Computed values

Task: estimate the r²SCAN result for the (100) surface of WZnAl2 (space group I-4m2, #119) (slab thickness = 9.2 Å).
Answer: density of states within about 0.2 eV of the Fermi level 0.392 states/eV per atom

Task: estimate the PBEsol result for Mo6SnPb (space group Pm-3, #200).
Answer: density of states within about 0.4 eV of the Fermi level 0.594 states/eV per atom and energy of mixing from Mo3Sn and Mo3Pb in the Pm-3n structure 1.080 meV/atom